Task: estimate the G0W0@ωB97X-D3(BJ)//ωB97X-D3(BJ) result for gaseous GeMe(OH)2 (name: dihydroxo(methyl)germanium) (remark: not checked against measurements).
Answer: binding energy of occupied level 7, counted from the highest, with levels of like energy grouped 14.0 eV, binding energy of occupied level 8, counted from the highest, with levels of like energy grouped 14.4 eV, binding energy of occupied level 9, counted from the highest, with levels of like energy grouped 14.7 eV, binding energy of occupied level 10, counted from the highest, with levels of like energy grouped 15.0 eV, binding energy of occupied level 11, counted from the highest, with levels of like energy grouped 16.7 eV and binding energy of occupied level 12, counted from the highest, with levels of like energy grouped 18.3 eV

Q: What does HSE06 ΔSCF on r2SCAN+rVV10 geometries give for a V atom (in Cl2H2O2V; bonded to 2 O and 2 Cl, and to O of the surface) of the adsorbed product of the step O-VOCl2* + H2O → O-VCl2(OH)2* (earlier: VOCl3 binds at O-H and loses Cl as HCl) on SiO2(101) (α-cristobalite, single SiOH: 4.9 nm⁻²) (θ = 0.61 nm⁻²) (remark: its lab check passed, but had no case like this; its calibration, in a metal, may not carry over; the product may have lower forms; less sure, as electrons probably drifted into a level that the hole pulls down; less sure for a transition metal in a compound)?
A: The V 2p3/2 BE (vs. E_vac of the adsorbate-free surface, one-point calibration to experiment) is 524.22 eV.

Task: estimate the HSE06 on r2SCAN+rVV10 geometries result for rock-salt ZnO with 12.5% Ga substitution and 6.25% compensating cation vacancies (both per cation site) (relaxed lattice parameters and positions (zero stress), one Zn39Ga6O48 SQS, no configurational averaging) (remark: the same calculation in r2SCAN+rVV10 missed its lab check).
Answer: energy difference from the wurtzite phase, E − E_wurtzite 176.1 meV per formula unit

Q: What does optB88-vdW//rev-vdW-DF2 give for the reaction Al(N(CH3)2)F2* → AlF2* + N(CH3)2* on Al-terminated D023-ZrAl3(110) (remark: this method puts whole depositions too far uphill)?
A: The reaction energy with each species adsorbed separately is 0.14 eV.

Q: What does LAK on r2SCAN geometries give for an In atom (bonded to 6 O; 3.95 Å from the defect) at an O vacancy (charge 0; the missing O was bonded to 4 In; nearest metals In at 1.9 Å, In at 2.1 Å, In at 2.3 Å, In at 2.8 Å and In at 3.9 Å) in amorphous In2O3 (remark: such values missed their lab check, which had only other elements; a learned potential made the glass; the structure isn't a minimum in HSE06; it may ionize in a larger cell)?
A: The indium-115 quadrupolar coupling C_Q is -148 MHz.

Task: estimate the PBEsol result for an isolated Zr adatom on Ta(100) (remark: the same calculation in r2SCAN+rVV10 missed its lab check on barriers; functionals disagree on its spin).
Answer: ΔE_hop, easy direction 0.410 eV

Q: What does r2SCAN give for an O atom (bonded to 2 In and 1 Ga; 3.49 Å from the defect) at an O vacancy holding one H (charge -1; as H on metal; the missing O was bonded to 2 In and 1 Ga; nearest metals Ga at 1.9 Å, In at 2.2 Å, In at 2.3 Å, In at 3.0 Å and In at 3.6 Å) in a-InGaO (In:Ga = 2:1) (remark: such values missed their lab check; a learned potential made the glass; it may ionize in a larger cell; metals trap two of the electrons, and in HSE06 such forms are almost never as stable as charge +1; includes a lasting rearrangement of the glass)?
A: The ¹⁷O quadrupole coupling constant (C_Q) is 4.71 MHz and the electric-field-gradient (EFG) asymmetry η is 0.63.

Q: What does HSE06 at r2SCAN's lattice give for a magnesium atom occupying an aluminum lattice site neighboring hydrogen in an interstitial position in theta-Al2O3 (charge 0, C1 symmetry, local vibrational mode: the 2nd highest of 2, a bend or wag of H across its bond to O)?
A: The harmonic vibrational frequency is 1240 cm⁻¹.

Q: What does HSE06 give for a rhodium atom occupying a titanium lattice site in antiferrodistortive O3SrTi (N↑ − N↓ equivalent to 3 μB at q = +2 and 2 μB at q = +1) (remark: depends on the cell's size; the host itself traps this carrier about as well; may include a distortion of the host itself)?
A: The (2+/+) thermodynamic transition level above the valence band edge is 0.51 eV and the (2+/+) thermodynamic transition level below the conduction band edge is 2.84 eV.

Task: estimate the PBEsol ΔSCF on r2SCAN geometries result for a titanium atom occupying a silicon lattice site neighboring a vacant carbon site in 4H-CSi (4H polytype, charge +2, on the C site with 4 Si at 1.88 to 1.90 Å and the Si site with 4 C at 1.88 to 1.89 Å, atom: Si with 3 C at 1.84 to 1.86 Å, 2.0 Å from the defect) (remark: such values missed their lab check; the frozen core may make Si's shifts 10 to 20% too large).
Answer: silicon 2p core-electron binding energy minus its value at the same site in the defect-free lattice 0.87 eV and Si 2p core-level shift with respect to the site-averaged pristine bulk value 0.89 eV

Task: estimate the r2SCAN on HSE06 geometries result for F on O's site next to La on Hf's site in monoclinic HfO2 (P21/c) (charge +1, spin 1/2, on the O site with 3 Hf at a mean 2.08 Å, about C1 symmetry, nucleus: Hf with 7 O at 2.02 to 2.28 Å, 3.92 Å from the atom with the most spin) (remark: the isotropic part lacks core polarization).
Answer: isotropic component of the ¹⁷⁷Hf hyperfine tensor 1.55 MHz and ¹⁷⁷Hf anisotropic hyperfine parameter b (A∥ = a + 2b) 3.33 MHz

Q: What does DD-PBE0 on HSE06 geometries give for Ta on Si's site in zinc-blende SiGe (F-43m) (an ordered alloy, charge 0, spin 1/2, about D2d symmetry, nucleus: Ta with 4 Ge at 2.53 Å, part of the defect and with the most spin)?
A: The atomic spin population (Voronoi partitioning) is 0.727 electrons.

Task: estimate the r2SCAN result for a fluorine atom occupying an oxygen lattice site neighboring a titanium atom occupying a zirconium lattice site in monoclinic O2Zr (charge state +1, at the O site coordinated by 3 Zr at 2.05–2.16 Å).
Answer: Bader charge of one O atom 3.5 Å from the defect center -1.36 e, Bader charge of one Zr atom 3.8 Å from the defect center 2.67 e, Bader charge of one Zr atom 4.4 Å from the defect center 2.66 e and Bader charge of one O atom 5.2 Å from the defect center -1.35 e

Task: estimate the r2SCAN result for a Ga atom (bonded to 6 O at 1.89 to 2.19 Å) (the higher in coupling of 2 such) in a-GaZnO (Ga:Zn = 5:1) (defect-free, melt-quenched sample 6) (remark: such values missed their lab check; a learned potential made the glass).
Answer: nuclear quadrupole coupling constant C_Q of ⁷¹Ga 25.2 MHz and electric-field-gradient (EFG) asymmetry η 0.33

Task: estimate the HSE06 result for a nitrogen atom occupying an oxygen lattice site neighboring a vacant oxygen site in zircon (O4SiZr) (charge +2, spin 1/2, about Cs symmetry, nucleus: Zr with 6 O at 2.01 to 2.22 Å and 1 N at 2.28 Å, 2.28 Å from the atom with the most spin).
Answer: ⁹¹Zr nuclear quadrupole coupling constant (NQCC) -59.8 MHz, EFG asymmetry (Vxx − Vyy)/Vzz 0.17, atomic spin population (Voronoi partitioning) -0.014 electrons, atomic s spin population ρs (PAW sphere) -0.003 electrons, p-projected spin magnetization within the atom's PAW sphere -0.001 electrons and d contribution to the site's PAW-sphere spin magnetisation -0.011 electrons

Q: What does PBEsol on HSE06 geometries give for a fluorine atom occupying an oxygen lattice site neighboring hydrogen in an interstitial position in zircon-type HfO4Si (charge -1, spin 1/2, about C1 symmetry, nucleus: O with 1 Si at 1.61 Å and 2 Hf at 2.20 Å, 2.2 Å from the atom with the most spin) (remark: this charge is never the stable one; the sign means little, as η is near 1)?
A: The ¹⁷O quadrupole coupling constant is 2.49 MHz.

Task: estimate the r2SCAN molecular dynamics result for the recoil ejection of Si from the surface of rearranged form of amorphous Si3N4 with F and NH (kick along the outward normal to the Si atom, which has 4 Si-N bonds to the surface and lies 1.73 Å below the highest atom, 1.16 nm² cell at 0 K) (remark: not checked against measurements; it probably has to squeeze past another atom; a learned potential made the glass; from the kinematics of one elastic head-on hit from behind, so not a sputtering threshold).
Answer: minimum He ion energy needed to transfer the threshold recoil energy 41.1 eV, minimum Ne ion energy needed to transfer the threshold recoil energy 18.5 eV, minimum Ar ion energy needed to transfer the threshold recoil energy 18.5 eV, minimum Kr ion energy needed to transfer the threshold recoil energy 23.9 eV, minimum Xe ion energy needed to transfer the threshold recoil energy 30.9 eV and lowest primary electron energy able to impart the threshold recoil 193 keV

Task: estimate the PBEsol result for the band of the antisymmetric C-H stretch of CH3 bonded to N (4 modes per cell) at the reacting site before the step SiMe3* → SiMe2* + Me* (earlier: SiMe3(NMe2) dissociates at its bond to NMe2) on bare Al(111) (1.1 nm² cell) (remark: not checked against measurements).
Answer: out-of-plane IR intensity per cell 11 km/mol

Q: What does r2SCAN give for an In atom (neighbours O at 2.14, 2.16, 2.20, 2.23 and 2.25 Å; H at 1.90 Å; nearest metal Zn at 3.00 Å; 1.9 Å from the defect) at an O vacancy holding one H (charge +1; as H on metal; the missing O was bonded to 2 In and 2 Zn; nearest metals Zn at 1.9 Å, In at 2.0 Å, Zn at 2.3 Å, In at 2.4 Å and Zn at 3.3 Å) in a-InZnO (In:Zn = 1:2) (remark: such values missed their lab check, which had only other elements; a learned potential made the glass)?
A: The indium-115 quadrupolar coupling C_Q is -69 MHz and the electric-field-gradient (EFG) asymmetry η is 0.67.

Q: What does LAK ΔSCF on r2SCAN geometries give for an Al atom (bonded to 4 O at 1.79 to 2.08 Å; 1.9 Å from the defect's centre; 2.9 Å into the amorphous Al2O3 from the electrode's outer plane) at an O vacancy (3.7 Å into the amorphous Al2O3 from the electrode's outer plane) in a stack of amorphous Al2O3 sandwiched between Mo(110) electrodes with 6.2 additional O atoms/nm² (remark: atoms' shifts narrowly missed their lab check; one small model of the interface; the stack has a lower, rebuilt form; a final state screened by an electron from the metal, up to 1 eV under the poorly screened one; the shift's zero is unsure by a few tenths of an eV; the frozen core made Al's shifts 12% off in test molecules)?
A: The Al 2p core-level shift relative to the mean binding energy 3 to 5.5 Å from the metal in defect-free amorphous Al2O3 is -0.28 eV.

Q: What does r2SCAN+rVV10 give for the removal of one surface atom as TiF4(g) on rearranged form of bare C54-TiSi2(001), after adsorbing 23.0 F per nm² (1.57 nm² cell) (remark: not checked against measurements; a rebuilt layer, which a real surface needn't reach; an upper bound; r2SCAN+rVV10's magnetism here may be an artefact)?
A: The E_removal (easiest site found, any ligands from the surface) is 3.50 eV.

Task: estimate the r2SCAN on HSE06 geometries result for a carbon atom occupying an oxygen lattice site neighboring a fluorine atom occupying an oxygen lattice site in HfO4Zr (Pc) (polar orthorhombic phase, Hf and Zr in alternate (001) planes, charge 0, spin 1/2, on the O site with 1 Hf and 2 Zr at a mean 2.11 Å and the O site with 2 Hf and 2 Zr at a mean 2.19 Å, about C1 symmetry, nucleus: O with 2 Zr at 2.00 to 2.19 Å and 1 Hf at 2.16 Å, 2.81 Å from the atom with the most spin) (remark: this charge is never the stable one).
Answer: ¹⁷O quadrupole coupling constant 1.40 MHz and atomic spin population (Voronoi partitioning) 0.020 electrons

Task: estimate the HSE06 result for a nitrogen atom occupying a sulfur lattice site neighboring a tantalum atom occupying a tungsten lattice site in tungstenite (S2W) (P63/mmc) (2H polytype, at the measured lattice, charge -1, Cs symmetry, local vibrational mode: the 3rd highest of 4).
Answer: harmonic vibrational frequency 571 cm⁻¹

Q: What does RPBE//r2SCAN+rVV10 give for a neutral Be atom on In's site in 2×2 In adatom structure of clean InN(0001) (periodic surface cell, 1.30 nm²) (remark: r2SCAN+rVV10 missed its lab check; its electronic state is in doubt; the polar slab has an unscreened field; the reference's carrier lies at the surface, so it depends on that one's depth)?
A: The ΔE(5 → 1, adatom-bearing site) for segregation between atomic layers (negative if favourable) is -1.25 eV, the segregation energy to a threefold site of the outermost atomic layer from the fifth (negative values favor segregation) is -1.21 eV and the energy of segregation to atomic layer 3 from atomic layer 5 (negative values favor segregation) is -0.27 eV.